First-principles data

Formula & Symmetry & System & Theory & Remark & Result \\
\hline
amorphous In-Zn oxide (In:Zn = 1:3) & - & Zn atom (bonded to 4 O; 3.43 Å from the defect) at an O vacancy (charge 0; the missing O was bonded to 2 In and 1 Zn; nearest metals In at 2.0 Å, In at 2.1 Å, Zn at 2.6 Å, Zn at 2.8 Å and Zn at 3.4 Å) & r2SCAN & such values missed their lab check; a learned potential made the glass; it may ionize in a larger cell & C_Q(⁶⁷Zn) -21.4 MHz; electric field gradient asymmetry parameter 0.53 \\
alpha-quartz GeO2 & P3121 & F on O's site next to a vacancy of O, in its lowest form at each charge & HSE06 & not checked against measurements & V$_{rel}$ (q = -1, E$_{F}$ = VBM) -17.6 Å³; V$_{rel}$ (q = -1, E$_{F}$ = CBM) -26.6 Å³; biaxial strain coefficient of the formation energy ((001) plane, tensile strain positive) in charge state -1, Fermi energy at the valence-band maximum 50 meV/%; strain derivative of the defect formation energy for uniaxial stress along [100] (tensile strain positive), charge state -1, E$_{F}$ at the VBM, minimum over defect orientations 1 meV/%; strain coefficient of the formation energy (tension positive) for uniaxial loading along [100] with free lateral relaxation, most positive over orientations, charge -1, Fermi level at E$_{V}$ 30 meV/% \\
amorphous In-Zn mixed oxide with a molar In-to-Zn ratio of 1:1 & - & O atom (bonded to 2 In and 1 Zn; to 2 In and 2 Zn without the defect; 3.47 Å from the defect) at an O vacancy (charge +2; the missing O was bonded to 1 In and 3 Zn; nearest metals In at 1.9 Å, Zn at 2.2 Å, Zn at 2.6 Å, Zn at 3.0 Å and Zn at 3.3 Å) & r2SCAN & not checked against measurements; a learned potential made the glass; includes a lasting rearrangement of the glass; without the cell's charged background, about 0.2 eV higher per unit of positive charge; with the core hole its sign may differ & O 1s binding energy shift in the initial-state approximation, relative to the O mean in the pristine film -0.25 eV; defect-induced initial-state shift in the O 1s binding energy of the same atom -0.38 eV \\
amorphous In-Zn mixed oxide with a molar In-to-Zn ratio of 5:1 & - & In atom (bonded to 6 O at 2.08 to 2.23 Å), defect-free, quenched sample 3 & r2SCAN with semicore states & such values missed their lab check, which had only other elements; a learned potential made the glass & ¹¹⁵In nuclear quadrupole coupling constant (C_Q) 141 MHz \\
gaseous Ir(SiCl3)Cl2 & - & - & ωB97X-D3(BJ) & - & molecular dipole moment 1.01 D \\
A-type La$_{2}$O$_{3}$ & - & Ge–Si complex (Ge$_\text{La}$–Si$_\text{La}$), charge +1, spin 1/2, about C1 symmetry, nucleus: La with 7 O at 2.31 to 3.01 Å, 4.88 Å from the atom with the most spin & DD-PBE0 on HSE06 geometries & this charge is never the stable one; the isotropic part lacks core polarization & ¹³⁹La isotropic hyperfine coupling constant 13.2 MHz; anisotropic ¹³⁹La hyperfine coupling constant b (A∥ = a + 2b) 2.45 MHz \\
amorphous Nb2O5 & - & reaction Nb-O + H2 → Nb-H + H-O of one molecule with one Nb-O bond, at one 2 Å bond picked as typical, with the attacked Nb bonded to 6 O, and the leaving O to 2 Nb at an angle of 163° to the bond & r2SCAN+rVV10 & this method missed its lab check on reaction energies; a learned potential made the glass; other bonds change too; the search is unsure in glasses with a metal; reducing the cations instead may be far more favourable; the attacked bond doesn't fully break & reaction energy relative to the gas-phase molecule and the pristine glass (negative = exothermic) 1.15 eV \\
gas-phase oxidative insertion of Ir(cod)(acac) into SiH$_{2}$Cl$_{2}$ to form IrH(SiHCl$_{2}$)(cod)(acac) & - & acac: acetylacetonate, cod: 1,5-cyclooctadiene & ωB97X-D3(BJ) & - & distance in the product between the formerly bonded Si and H atoms 2.53 angstrom; residual Si···H Mayer bond order in the product after cleavage of that bond 0.08; length of the newly formed Ir–Si bond in the product 2.30 angstrom; Mayer bond order of the new Ir-Si bond in the product 0.92; length of the newly formed Ir–H bond in the product 1.57 angstrom; Mayer bond order of the new Ir-H bond in the product 0.84 \\
amorphous Ga-Zn mixed oxide with a molar Ga-to-Zn ratio of 2:1 & - & O atom (bonded to 2 Ga and 1 Zn; to 3 Ga and 1 Zn without the defect; 2.32 Å from the defect) at an O vacancy holding one H (charge -1; as H on metal; the missing O was bonded to 3 Ga; nearest metals Ga at 1.2 Å, Ga at 1.8 Å, Ga at 2.8 Å, Ga at 2.9 Å and Zn at 3.5 Å) & LAK on r2SCAN geometries & such values missed their lab check; a learned potential made the glass; metals trap two of the electrons & ¹⁷O quadrupole coupling constant (C_Q) 4.68 MHz \\
adsorbate-free Pt(111) & - & Cl atom (in Cl2Si; bonded to Si; one of 2 alike) of reacted Si2Cl6 (split into Cl3Si (on Pt), Cl2Si (on Pt) and Cl (on Pt)), coverage 0.94 per nm² & RPBE ΔSCF on r2SCAN+rVV10 geometries & its lab check passed, but had no case like this; other products may be lower & Cl 2p3/2 BE (vs. E$_{F}$, one-point calibration to experiment) 198.71 eV \\
first transition state in the aqueous cleavage of the Si-H bond of Si(SiH3)2(OH)-H (a cluster model of silicon) by HF2⁻ with NH4⁺ & - & 3 further explicit waters, etchant at 1 mol/L, its parts already together, associative path; at this point: Si-F forms and 2 H transfers & ωB97M-V/SMD//B3LYP-D4 & - & Si–H(leaving group) Wiberg bond index 0.86; charge of the central Si in Knizia's intrinsic atomic orbital scheme 0.71 e; charge of the departing H atom in the intrinsic atomic orbital basis -0.22 e; Wiberg bond order of the Si–F bond being formed 0.15 \\
amorphous In-Ga mixed oxide with a molar In-to-Ga ratio of 1:2 & - & O atom (neighbours Ga at 1.86 Å (which has 4 O), In at 2.02 Å (4 O), In at 2.34 Å (5 O); 1.7 Å from the defect) at an O vacancy (charge +2; the missing O was bonded to 2 In and 1 Ga; nearest metals In at 1.6 Å, Ga at 2.6 Å, In at 2.6 Å, Ga at 3.1 Å and Ga at 3.6 Å) & r2SCAN & not checked against measurements; a learned potential made the glass; includes a lasting rearrangement of the glass; without the cell's charged background, about 0.2 eV higher per unit of positive charge; with the core hole its sign may differ & O 1s binding energy shift in the initial-state approximation, relative to the O mean in the pristine film 0.36 eV; defect-induced initial-state shift in the O 1s binding energy of the same atom 1.32 eV \\